First-principles data

ZnO (P63mc) with Mo on 2.78% of the Zn sites (1.2×10²¹ cm⁻³), periodic array of neutral dopants, at the undoped r2SCAN lattice, site symmetry 3m, no spin-orbit coupling by r²SCAN (remark: not checked against measurements) => computed mean energy of the majority-spin Mo d level in the gap (above the valence band edge) 0.92 eV, computed bottom of the majority-spin Mo d level in the gap (above the valence band edge) 0.9 eV, computed top of the majority-spin Mo d level in the gap (above the valence band edge) 0.950 eV, filling of the majority-spin Mo d level in the gap 100 %, share on Mo of the majority-spin Mo d level in the gap 69 %